Computed values

Task: estimate the GGA-PBEsol result for Hf3VO8 (Pm).
Answer: ρ_calc 5.165 g cm⁻³, average nearest-neighbor distance 1.905 Å, a 6.317 Å, b-axis length 3.919 Å, c lattice constant 9.278 Å and angle β between the conventional lattice vectors a and c 90.85 °

Q: What does r²SCAN give for KZrCl3 (#194)?
A: The ρ_calc is 2.979 g cm⁻³, the average nearest-neighbor distance is 2.803 Å, the a is 7.475 Å, the c lattice constant is 5.453 Å and the average distance from the Zr site to its 8 nearest neighbors is 2.670 Å.

Task: estimate the r²SCAN result for IrAgS4 (#10).
Answer: ρ_calc 6.281 g cm⁻³, average nearest-neighbor distance 2.290 Å, a 4.528 Å, b-axis length 3.586 Å, c lattice constant 6.986 Å and angle β between the conventional lattice vectors a and c 93.30 °

Q: What does r²SCAN give for LiGeP (#160)?
A: The ρ_calc is 3.237 g cm⁻³, the average nearest-neighbor distance is 2.501 Å, the a is 3.579 Å, the c lattice constant is 15.33 Å and the average distance from the Li site to its 14 nearest neighbors is 3.205 Å.

Task: estimate the r2SCAN+rVV10 result for Pb3Hg2S5 (#160).
Answer: ρ_calc 7.404 g cm⁻³, average nearest-neighbor distance 2.648 Å, a 4.161 Å, c lattice constant 53.09 Å and average distance from the Hg site to its 4 nearest neighbors 2.592 Å

Q: What does GGA-PBEsol give for Hg2Pb3SnS6 (P3m1)?
A: The ρ_calc is 7.876 g cm⁻³, the average nearest-neighbor distance is 2.842 Å, the a is 4.062 Å, the c lattice constant is 19.68 Å and the average distance from the Hg site to its 6 nearest neighbors is 2.782 Å.

Task: estimate the r²SCAN result for La6Bi3PS2 (C2/m).
Answer: ρ_calc 6.864 g cm⁻³, average nearest-neighbor distance 3.090 Å, a 19.46 Å, b-axis length 4.454 Å, c lattice constant 8.932 Å and angle β between the conventional lattice vectors a and c 103.5 °

Task: estimate the r²SCAN result for LaMo2SiGeC (#99).
Answer: ρ_calc 7.359 g cm⁻³, average nearest-neighbor distance 2.346 Å, a 4.243 Å, c lattice constant 5.560 Å and average distance from the Mo site to its 2 nearest neighbors 2.124 Å

Q: What does GGA-PBEsol give for SrSc2HfO6 (#187)?
A: The ρ_calc is 5.380 g cm⁻³, the average nearest-neighbor distance is 2.080 Å, the a is 3.578 Å, the c lattice constant is 12.59 Å and the average distance from the Sc site to its 6 nearest neighbors is 2.258 Å.

Q: What does HSE give for Mg2Be3S4Se (#44)?
A: The ρ_calc is 2.624 g cm⁻³, the average nearest-neighbor distance is 2.211 Å, the a is 3.635 Å, the b-axis length is 3.657 Å, the c lattice constant is 26.93 Å and the average distance from the Be site to its 4 nearest neighbors is 2.167 Å.

Q: What does r2SCAN+D3(BJ) give for C12H24MnN6O2S4 (P21/c) (at 4 GPa)?
A: The ρ_calc is 1.819 g cm⁻³, the average nearest-neighbor distance is 1.167 Å, the min. S–1NN distance is 1.602 Å, the maximum first-shell bond length around sulfur is 1.628 Å and the volume change is -15.73 %.

Task: estimate the GGA-PBEsol result for La4GeTeSe2 (#139).
Answer: ρ_calc 6.474 g cm⁻³, average nearest-neighbor distance 3.041 Å, a 6.164 Å, c lattice constant 12.34 Å and average distance from the Ge site to its 6 nearest neighbors 3.045 Å

Task: estimate the r²SCAN result for Mo4Pt5Pd (#123).
Answer: ρ_calc 16.07 g cm⁻³, average nearest-neighbor distance 2.723 Å, a 2.730 Å, c lattice constant 20.32 Å and average distance from the Mo site to its 12 nearest neighbors 2.771 Å

Task: estimate the HSE result for Ca2NiPdO6 (R-3) (R-3 order with 100% unlike pairs).
Answer: ρ_calc 4.796 g cm⁻³, average nearest-neighbor distance 1.961 Å, a 5.225 Å and c lattice constant 29.99 Å

Q: What does HSE give for Hf2RuPdP2 (#8)?
A: The ρ_calc is 9.969 g cm⁻³ and the average nearest-neighbor distance is 2.528 Å.

Q: What does GGA-PBEsol give for Ag2ZnSnS2Te2 (Ama2)?
A: The ρ_calc is 5.637 g cm⁻³, the average nearest-neighbor distance is 2.477 Å, the a is 8.221 Å, the b-axis length is 8.583 Å and the c lattice constant is 12.01 Å.

Q: What does r²SCAN give for Cu3BiTe4 (C2/m)?
A: The ρ_calc is 7.550 g cm⁻³, the average nearest-neighbor distance is 2.699 Å, the a is 11.16 Å, the b-axis length is 8.251 Å, the c lattice constant is 4.354 Å and the angle β between the conventional lattice vectors a and c is 93.61 °.

Q: What does r²SCAN give for TiAgBr6 (#2)?
A: The ρ_calc is 4.203 g cm⁻³, the average nearest-neighbor distance is 2.511 Å, the a is 5.974 Å, the b-axis length is 6.948 Å, the c lattice constant is 7.099 Å and the average Br-site bond length (first coordination sphere) is 2.552 Å.

Q: What does r²SCAN give for MnCrF6 (#148)?
A: The ρ_calc is 3.852 g cm⁻³, the average nearest-neighbor distance is 1.906 Å, the c lattice constant is 13.37 Å and the average distance from the Mn site to its 6 nearest neighbors is 1.940 Å.

Task: estimate the GGA-PBEsol result for rubidium (Rb) (#141).
Answer: ρ_calc 1.571 g cm⁻³, average nearest-neighbor distance 4.641 Å, a 4.641 Å, c lattice constant 16.78 Å and d_min(Rb–any atom) 4.641 Å
Measurements on Rb (Im-3m) find a density of 1.53 g/cm³ (at STP).

Q: What does GGA-PBEsol give for YSb2 (#129)?
A: The ρ_calc is 6.911 g cm⁻³, the average nearest-neighbor distance is 3.082 Å, the a is 4.178 Å, the c lattice constant is 9.150 Å and the average distance from the Y site to its 9 nearest neighbors is 3.181 Å.

Q: What does HSE give for Na3TaSe3Te (Cmc21)?
A: The ρ_calc is 4.551 g cm⁻³, the average nearest-neighbor distance is 2.677 Å, the a is 10.43 Å, the b-axis length is 11.38 Å, the c lattice constant is 7.558 Å and the average Na-site bond length (first coordination sphere) is 3.391 Å.

Task: estimate the r²SCAN result for Ag2CdSnSSe3 (#38).
Answer: ρ_calc 5.449 g cm⁻³, average nearest-neighbor distance 2.533 Å, a 8.408 Å, b-axis length 8.389 Å and c lattice constant 12.37 Å

Q: What does GGA-PBEsol give for TaMoCo5Pt (C2)?
A: The ρ_calc is 13.21 g cm⁻³, the average nearest-neighbor distance is 2.485 Å, the a is 9.801 Å, the b-axis length is 8.869 Å, the c lattice constant is 6.685 Å and the angle β between the conventional lattice vectors a and c is 95.88 °.